- HfZr3Se8 in C2/m: GGA-PBEsol density of states within about 0.4 eV of the Fermi energy 0.341 states/eV per atom
- Hg1 S2 Zn1 in P3m1, (0001) in-plane biaxial strain of -1.6%: LDA energy relative to the unstrained structure 4.069 meV per atom, mean biaxial stress (tension positive) -1.802 GPa
- ilmenite ZnSnO3: GGA-PBE crystallographic density D_x 6.458 g/cm^3, mean nearest-neighbour distance 2.058 Å, a-axis length 5.378 Å, unit-cell parameter c 14.29 Å, mean bond length between the Sn site and its 6 nearest neighbours 2.109 Å [experimental value: a = 5.284, c = 14.091 Å (ilmenite, powder X-ray diffraction)]
- Ge1 O8 Pb1 Si2 in P3m1: revTPSS hole effective mass m_h* harmonically averaged over directions 2.729 m0